## 4H-SiC (P63mc), Ag on Si's site, 4H polytype, hexagonal (h) Si site, charge -1, 2 unpaired electrons
r2SCAN results
remark: rough, as its electronic state depends on the k-points; the force constants are rough; sensitive to a small gap between the defect's levels
spring constant for stretching between silver and the closest carbon atom: 7.9 eV/Å²
radial force constant k$_r$ between Ag and each of the 2nd to 3rd closest neighbouring C atoms: 6.4 eV/Å²
bond-stretching force constant k between Ag and its 4th closest C atom: 5.6 eV/Å²